Calculated properties

r²SCAN + T-matrix and Boltzmann transport predicts that interstitial Ni in bixbyite In2O3 (Ia-3) (charge +4, no free-carrier scattering, 1e20 defects/cm³) (remark: this method missed its lab check on dopants that give free carriers; the defect's scattering is probably a little low) has an average inverse phonon lifetime due to defects at 0.5 THz of 0.55 ns⁻¹, an average inverse phonon lifetime due to defects at 1 THz of 8.9 ns⁻¹, an average inverse phonon lifetime due to defects at 1.5 THz of 47 ns⁻¹, an average inverse phonon lifetime due to defects at 2 THz of 220 ns⁻¹, an average inverse phonon lifetime due to defects at 3 THz of 190 ns⁻¹ and an average inverse phonon lifetime due to defects at 4 THz of 200 ns⁻¹.

PBEsol (partly with r²SCAN force constants) + T-matrix and Boltzmann transport predicts that cerium substituting for zinc (CeZn) in rhombohedral indium gallium zinc oxide (R3m) (modeled as ordered, q = +2 defects at 1E20/cm³, no phonon scattering by electrons or holes) (remark: the same calculation in r2SCAN missed its lab check on dopants that give free carriers; the defect's scattering is probably a little low; the real, disordered material conducts heat much less well) has an average inverse phonon lifetime due to defects at 0.5 THz of 0.28 ns⁻¹, an average inverse phonon lifetime due to defects at 1 THz of 8.0 ns⁻¹, an average inverse phonon lifetime due to defects at 1.5 THz of 150 ns⁻¹, an average inverse phonon lifetime due to defects at 2 THz of 160 ns⁻¹, an average inverse phonon lifetime due to defects at 3 THz of 75 ns⁻¹ and an average inverse phonon lifetime due to defects at 4 THz of 62 ns⁻¹.

HSE06 (partly with r²SCAN force constants) + T-matrix and Boltzmann transport gives tantalum substituting for aluminum (TaAl) in zinc-blende aluminium phosphide (F4̄3m) (q = +2, defect density 1×10²⁰ cm⁻³, without phonon-carrier scattering) (remark: the same calculation in r2SCAN missed its lab check on dopants that give free carriers; the defect's scattering is probably a little low; from a small supercell, whose images affect the defect strongly) an average inverse phonon lifetime due to defects at 1 THz of 1.8 ns⁻¹, an average inverse phonon lifetime due to defects at 1.5 THz of 18 ns⁻¹, an average inverse phonon lifetime due to defects at 2 THz of 250 ns⁻¹, an average inverse phonon lifetime due to defects at 3 THz of 140 ns⁻¹, an average inverse phonon lifetime due to defects at 4 THz of 120 ns⁻¹ and an average inverse phonon lifetime due to defects at 6 THz of 110 ns⁻¹.

r²SCAN + T-matrix and Boltzmann transport predicts that vanadium substituting for zinc in wurtzite zinc(II) oxide (defect charge +1, spin moment 2 μ_B, concentration 1·10²⁰ cm⁻³, neglecting scattering by free electrons and holes) (remark: this method missed its lab check on dopants that give free carriers; the defect's scattering is probably a little low; leaves out scattering by the defect's spin or reorientation) has an average inverse phonon lifetime due to defects at 1.5 THz of 0.59 ns⁻¹, an average inverse phonon lifetime due to defects at 2 THz of 1.7 ns⁻¹, an average inverse phonon lifetime due to defects at 3 THz of 15 ns⁻¹ and an average inverse phonon lifetime due to defects at 4 THz of 12 ns⁻¹.

r²SCAN + T-matrix and Boltzmann transport gives interstitial P in β-Ga2O3 (C2/m) (charge +5, no free-carrier scattering, 1e20 defects/cm³) (remark: this method missed its lab check on dopants that give free carriers; the defect's scattering is probably a little low; the longest shear waves are probably too slow; rough, as a distortion around the defect is nearly unstable) an average inverse phonon lifetime due to defects at 1 THz of 250 ns⁻¹.

PBEsol (partly with r²SCAN force constants) + T-matrix and Boltzmann transport gives Co on B's site in BN (F-43m) (neutral, 2 unpaired electrons, 1e20 defects/cm³) (remark: the same calculation in r2SCAN missed its lab check; leaves out scattering by the defect's spin or reorientation; rough, as its electronic state depends on the k-points; the force constants are rough; sensitive to a small gap between the defect's levels) an average inverse phonon lifetime due to defects at 3 THz of 1.1 ns⁻¹, an average inverse phonon lifetime due to defects at 4 THz of 6.3 ns⁻¹, an average inverse phonon lifetime due to defects at 6 THz of 320 ns⁻¹, an average inverse phonon lifetime due to defects at 8 THz of 200 ns⁻¹, an average inverse phonon lifetime due to defects at 12 THz of 110 ns⁻¹ and an average inverse phonon lifetime due to defects at 16 THz of 130 ns⁻¹.

PBEsol (partly with r²SCAN force constants) + T-matrix and Boltzmann transport predicts that strontium substituting for silicon (SrSi) in beta-silicon nitride (P6₃/m) (q = -2, Sr relaxed off-site to a vacancy–interstitial-like geometry, no electron–phonon scattering, defect density 1e20 cm⁻³) (remark: the same calculation in r2SCAN missed its lab check on dopants that give free carriers; the defect's scattering is probably a little low; this method makes the pure crystal's conductivity far too high) has an average inverse phonon lifetime due to defects at 2 THz of 5.3 ns⁻¹, an average inverse phonon lifetime due to defects at 3 THz of 55 ns⁻¹, an average inverse phonon lifetime due to defects at 4 THz of 110 ns⁻¹, an average inverse phonon lifetime due to defects at 6 THz of 190 ns⁻¹, an average inverse phonon lifetime due to defects at 8 THz of 240 ns⁻¹ and an average inverse phonon lifetime due to defects at 12 THz of 200 ns⁻¹.

HSE06 (partly with r²SCAN force constants) + T-matrix and Boltzmann transport gives nickel at an interstitial site (Niᵢ) in wurtzite aluminum nitride (P6₃mc) (q = +1, S = 1/2, n_def = 1 × 10²⁰ cm⁻³, no scattering by free electrons or holes) (remark: the same calculation in r2SCAN missed its lab check on dopants that give free carriers; the defect's scattering is probably a little low; leaves out scattering by the defect's spin or reorientation) an average inverse phonon lifetime due to defects at 2 THz of 4.5 ns⁻¹, an average inverse phonon lifetime due to defects at 3 THz of 63 ns⁻¹, an average inverse phonon lifetime due to defects at 4 THz of 250 ns⁻¹, an average inverse phonon lifetime due to defects at 6 THz of 120 ns⁻¹, an average inverse phonon lifetime due to defects at 8 THz of 120 ns⁻¹ and an average inverse phonon lifetime due to defects at 12 THz of 98 ns⁻¹.